Simulation summary

Task: estimate the GGA-PBEsol result for Mg7S2Se3Te2 (R3m).
Answer: calculated direct gap E_g,dir 1.291 eV

Task: estimate the r²SCAN result for tetragonal Ti2FeIr2PdAl2 (P-4m2) (+2% biaxial strain in the (001) plane, other dimensions held).
Answer: wavenumber of the lowest-lying optical phonon at the Brillouin zone centre (negative if imaginary) 101.8 cm^-1